First-principles data

Crystal, Symmetry, System, Method, Remark, Result
Pt2GeSi, Pmc21, under +1% of biaxial strain in the (001) plane (on the ordered crystal's own axes), PBEsol, -, electronic density of states near the Fermi level (within about 0.4 eV) 0.258 states/eV per atom
NbZrO₄, P4̄m2, "Y dopant on a Zr site, 1 in every 4 substituted", PBE, doubtful, electronic density of states near the Fermi level (within about 0.4 eV) 0.399 states/eV per atom
ordered Mg₀.₅Zn₀.₅, Amm2, -, PBEsol, -, electronic density of states near the Fermi level (within about 0.4 eV) 0.294 states/eV per atom; direction-averaged ωp 7.231 eV; directionally averaged resistivity–mean free path product 11.09 10⁻¹⁶ Ω m²
Os₄Al₁₃, C2/m, "Sn dopant on an Al site (site 1 of 7), dopant: Sn, 7.69%", PBE, -, electronic density of states near the Fermi level (within about 0.4 eV) 0.198 states/eV per atom